{"compound": "Sc2Ag2Ti2Se7S", "space_group": "Cm", "method": "TM", "remark": "doubtful: it includes the strain energy of another functional's geometry", "formation energy referenced to the Imma phases of ScAgTiS4 and ScAgTiSe4 [meV/atom]": 2.588}
{"compound": "Ca3Mg2Al", "space_group": "Cmmm, No. 65", "system": "neutral aluminum monovacancy (VAl), 36-atom cell, μi = μi(pure element)", "method": "r2SCAN", "remark": "doubtful", "formation energy [eV]": 0.8}
{"compound": "Au2Sn2Sb", "space_group": "Cmc2_1, No. 36", "system": "substitutional lead impurity at the tin site (PbSn) (next to 3 Au and 1 Sb), substitution level 1/12", "method": "PBEsol", "substitution energy E_sub [eV]": 0.2}
{"compound": "Sr6ZrO8", "space_group": "Fm-3m, No. 225", "method": "PBEsol", "bulk modulus B0 [GPa]": 93}
{"compound": "Cu8Pt3", "space_group": "C2/m", "method": "r2SCAN", "atomic volume [Å3/atom]": 13}
{"compound": "La5RuSe4", "space_group": "I4/m", "method": "HSE06", "calculated energy band gap [eV]": 0.0}
{"compound": "Ta4AlGe", "space_group": "I422, No. 97", "method": "rev-vdW-DF2", "remark": "doubtful: it includes the strain energy of another functional's geometry", "formation energy per atom [eV per atom]": -0.2}
{"compound": "CaPt3P", "space_group": "C2/m, No. 12", "system": "neutral platinum monovacancy (VPt) (9-fold site), 30-atom cell, μi = μi(pure element)", "method": "PBEsol", "formation energy [eV]": 0.9}
{"compound": "KIrS2", "space_group": "R3m, No. 160", "system": "substitutional arsenic impurity at the sulfur site (AsS) (site 1 of 2), substitution level 1/14", "method": "PBEsol", "calculated max. energy gap near EF [eV]": 1.003, "calculated energy gap between occupied and unoccupied states [eV]": 0.000}
{"compound": "VCr4Al", "space_group": "F-43m, No. 216", "method": "LDA", "N(E) within ~0.4 eV of EF [states/eV per atom]": 0.592}
{"compound": "UWC2", "space_group": "Pnma", "system": "(001) surface, 5.5 Å film", "method": "r2SCAN", "calculated energy band gap [eV]": 0.0}
{"compound": "(100)-oriented tetragonal barium peroxide surface", "space_group": "I4/mmm, No. 139", "system": "20.8 Å thick film", "method": "HSE12", "CBM depth below vacuum [eV]": 1.2}
{"compound": "Pt9Pd2Au", "space_group": "P4/mmm, No. 123", "method": "AM05", "N(E) within ~0.4 eV of EF [states/eV per atom]": 1.510}
{"compound": "trititanium aluminide", "space_group": "P6_3/mmc, No. 194", "system": "substitutional magnesium impurity at the aluminum site (MgAl), substitution level 1/6", "method": "LDA", "substitution energy E_sub [eV]": 1.8}
{"compound": "SrPtNiGa2", "space_group": "P4/nmm, No. 129", "method": "r2SCAN", "N(E) within ~0.4 eV of EF [states/eV per atom]": 0.496}
{"compound": "(010)-oriented Cu2SiS2Se surface", "space_group": "Imm2, No. 44", "system": "22.0 Å thick film", "method": "r2SCAN", "CBM depth below vacuum [eV]": 4.1}